{"formula": "α-quartz SiO₂", "sg": "P3₂21, #154", "case": "silicon-site copper (Cu_Si), total magnetic moment 3 μB for q = 0 and 2 μB for q = -1", "xc": "DD-r2SCAN", "remark": "such values missed their lab check", "emission FWHM at 0 K for hole capture in charge state -1 [eV]": 0.61}
{"formula": "the gas-phase dissociation AlHCl2 → AlCl2 + H", "xc": "CCSD(T)//ωB97X-D3(BJ)", "remark": "not checked against measurements", "BDE at 0 K [eV]": 3.59}
{"formula": "H/Ge(111) at a coverage of one H on every top-layer Ge atom", "case": "etch step (*Ge)3GeH + H2(g) → (*Ge)2GeH2 + *GeH (H2 breaking the Ge-Ge back bond), in-plane cell area of 1.25 nm²", "xc": "rev-vdW-DF2//r2SCAN+rVV10", "remark": "not checked against measurements", "E_ads = E(surface + reactant) − E(surface) − E(reactant) [eV]": -0.03, "product energy relative to the separated reactants [eV]": 1.12}
{"formula": "gas-phase protolysis Cu(acac)2 + HCOOH → Cu(HCOO)(acac) + Hacac", "case": "Hacac: acetylacetone (enol), acac: acetylacetonate", "xc": "r2SCAN-D4//ωB97X-D3(BJ)", "remark": "the same calculation in ωB97M-V missed its lab check on transition metals' reaction enthalpies", "enthalpy change of the reaction at 298 K [kJ/mol]": 19.1}
{"formula": "bare cubic TaN(100), distorted", "case": "F atom (bonded to Ta of the surface; one of 4 alike) of reacted SF6 (split into F2S (on Ta) and 4 × F (on Ta)), coverage 0.65 per nm²", "xc": "RPBE ΔSCF on r2SCAN+rVV10 geometries", "remark": "its lab check passed, but had no case like this; the thin slab distorts; the surface is metastable, as it has a lower form; the slab is probably too thin, so it may be 0.4 eV off; other products may be lower", "Fermi-referenced F 1s XPS binding energy calibrated to a single measured peak [eV]": 684.17}
{"formula": "Rb4Au7Sn2", "sg": "R-3m", "case": "r2SCAN structure", "xc": "HSE06 + Boltzmann transport with a constant mean free path", "remark": "not checked against measurements", "orbital contribution to the transverse MR ratio (3-axis avg., B·λ = 100 T·nm) [%]": 2.1, "orbital contribution to the transverse MR ratio (3-axis avg., B·λ = 1000 T·nm) [%]": 44, "orbital Δρ_∥/ρ_0 averaged over three axes at Bℓ = 100 T·nm [%]": 1.3, "orbital Δρ_∥/ρ_0 averaged over three axes at Bℓ = 1000 T·nm [%]": 31}
{"formula": "zinc-blende GeSi", "case": "silicon-site boron (B_Si), modeled as ordered, charge state q = -1", "xc": "HSE06 (partly with r2SCAN force constants) + T-matrix", "remark": "not checked against measurements; the real, disordered material conducts heat much less well", "phonon-scattering resonance frequency f_res [THz]": 4.8}
{"formula": "bcc-Mo(110)/Ti₃SiN₄/bcc-Mo(110) with a roughly 10 Å melt-quenched Ti₃SiN₄ layer", "case": "most stable of 3 small samples, stacking sequence given bottom to top, close-packed rows aligned", "xc": "r2SCAN", "remark": "this method missed its lab check; a learned potential made the glass", "rigid-separation work at the weakest cleavage plane [J/m^2]": 4.03, "relaxed work of separation at the weakest rigid cut [J/m^2]": 2.72, "rigid work of separation between the lower Mo and the Ti₃SiN₄ [J/m^2]": 6.50, "rigid-cut work of separation, Ti₃SiN₄/upper Mo [J/m^2]": 5.44}